Calculated properties

[DFT-PBEsol] Na2ZnSnSe4 (I-42m), at 4 GPa: conduction-band effective mass = 0.37 m_0
[DFT-r2SCAN] Mn2GeSe4 (No. 121), uniaxially strained by -2.4% along [001], zero transverse strain (remark: doubtful: it relaxed to a cell whose proportions differ from the given one's by over 8%): conduction-band effective mass = 0.87 m_0
[DFT-HSE06] Na3Ba3Sb2Bi (No. 189): conduction-band effective mass = 0.15 m_0
[SG4] C2H3AgClN (No. 11), P = 4.5 GPa: conduction-band effective mass = 1.66 m_0
[r2SCAN+D3(BJ)] C2H6Hg2O6S2 (C2/c): conduction-band effective mass = 0.65 m_0
[DFT-PBEsol] TiCs2F2I4 (No. 12) (remark: doubtful): conduction-band effective mass = 1.52 m_0
[r2SCAN+rVV10] C22H24Se4 (No. 2) (remark: doubtful): conduction-band effective mass = 8.39 m_0
[SCAN] Cs2AgBiBr6 (Fm-3m), +2.4% biaxial strain in the (001) plane, other dimensions held: conduction-band effective mass = 0.29 m_0
[WC] Cd2Mg2Se3Te (No. 5): conduction-band effective mass = 0.13 m_0
[DFT-PBEsol] Au2SiSe3 (No. 36), with the lattice vectors of Ag2SiSe3: conduction-band effective mass = 0.38 m_0
[DFT (LDA)] carbon dioxide (No. 136), P = 6 GPa: conduction-band effective mass = 1.42 m_0
[DFT-r2SCAN] HfGeSi2O8 (No. 143), +0.8% (0001) biaxial strain: conduction-band effective mass = 0.62 m_0
[DFT-r2SCAN] ScBiTe3 (P-1): conduction-band effective mass = 0.84 m_0
[DFT-r2SCAN] TiZrGe2O8 (No. 82), ε_biax = +2.4% in the (001) plane, all other strains zero (remark: doubtful): conduction-band effective mass = 8.35 m_0
[DFT-r2SCAN] silicon carbide (No. 156), +0.75% [11-20]/[0001] shear strain (remark: doubtful): conduction-band effective mass = 0.35 m_0 [experiment: unstrained SiC (α, P63mc): electron mass 0.6 m_e (averaged effective mass)]
[rev-vdW-DF2] As4Te3S3 (No. 8), -1.2% (001) biaxial strain: conduction-band effective mass = 0.20 m_0
[rev-vdW-DF2] Bi2ZnSe4 (No. 160) (remark: doubtful): conduction-band effective mass = 0.78 m_0
[DFT-HSE06] AlTlAgCuS4 (No. 82): conduction-band effective mass = 0.19 m_0
[HSE06+D3] WCl6 (R-3), at 4.5 GPa (remark: doubtful): conduction-band effective mass = 1.05 m_0
[LAK] B-tantalum pentoxide, -4.5% uniaxial deformation along [100]: conduction-band effective mass = 1.38 m_0
[HSE06+D3] SnHf2SSe5 (No. 156), +2% (0001) biaxial strain: conduction-band effective mass = 0.46 m_0
[DFT-r2SCAN] NaBBr4 (No. 63) (remark: doubtful): conduction-band effective mass = 1.33 m_0
[DFT-HSE06] MgC2 (P42/mnm), +1.5% biaxial strain in the (110) plane: conduction-band effective mass = 0.42 m_0
[rev-vdW-DF2] BiF4 (No. 1) (remark: doubtful: it relaxed to a cell whose proportions differ from the given one's by over 8%): conduction-band effective mass = 1.01 m_0